1. CsTiP2S8 in Cc, No. 9: r²SCAN+rVV10 splitting of the top two valence bands 0.00 eV
2. rubidium tantalum sulfide RbTaS3 in P21/m, No. 11: r²SCAN+rVV10 mean Bader basin volume V_Bader of Rb 27.1 Å^3, mean Bader basin volume V_Bader of Ta 13.4 Å^3, mean Bader basin volume V_Bader of S 31.2 Å^3
3. barium aluminum germanide Ba2AlGe2 in Ibam, No. 72: DFT-r2SCAN imaginary part of the interband dielectric function at 3 eV 10, imaginary part of the interband dielectric function at 5 eV 6.8
4. V-Sn compound V3Sn in Pm-3n, No. 223: DFT-r2SCAN Pugh's ductility index (B/G) 1.58, longitudinal wave speed cL 5.52 km s⁻¹, S-wave velocity VS 3.24 km s⁻¹, average acoustic velocity 3.59 km s⁻¹, Debye temperature (ΘD) 425 K, lower limit of lattice thermal conductivity 1.1 W/m·K [measured: Debye temperature 360 K (A15)]
5. Tm-Au-In compound Tm2Au2In in P4/mbm, No. 127: DFT-r2SCAN compression modulus 96 GPa
6. rubidium calcium plutonium chloride RbCaPuCl6 in P-31c, No. 163: r²SCAN+rVV10 Pu-projected spin moment magnitude from a calculation with spin-orbit coupling 4.55 Bohr magnetons, total ms (with SOC) 4.86 μB per formula unit
7. C20H16 in P-1, No. 2: r²SCAN+rVV10 hole effective mass at 7° from the b axis 1.4 m_e, hole effective mass at 18° from the a* axis 12 m_e
8. Sc-Zr-Cu compound ScZr2Cu in P4mm, No. 99: DFT-r2SCAN enthalpy of formation -0.1 eV/atom
9. sodium thallium neptunium sulfide NaTlNpS3 in P21/m, No. 11: r²SCAN+rVV10 hole effective mass along the a axis 0.60 m_e, mh* along b 1.2 m_e
10. Y3Cu2 in Cmmm: DFT-r2SCAN Y 4d projected DOS at the Fermi level (states/eV per Y atom) 0.99, Cu 3d projected DOS at the Fermi level (states/eV per Cu atom) 0.061
11. copper rhodium tin selenide CuRhSnSe4 in Imma, No. 74: DFT-r2SCAN electron density-of-states effective mass 0.37 m_e, effective density of states in the conduction band at 300 K 5.7e+18 per cm³, E_CB2 − E_CB1 0.25 eV, hole effective mass mh* 1.0 m_e, mdh* 2.3 m_e, effective density of states in the valence band at 300 K 8.7e+19 per cm³
12. cerium iridium platinum silicide CeIrPtSi2 in P4/nmm, No. 129: DFT-r2SCAN electronic density of states at the Fermi level N(EF) 0.44 per eV per atom